Crystal  Space group  Functional  Remark  Density of states N(E) averaged over approximately E_F ± 0.4 eV [states/eV per atom]
ZrHf4C5  R-3m, #166  TPSS  -  0.152
B2 AuMg  Pm-3m, #221  r2SCAN  doubtful  0.300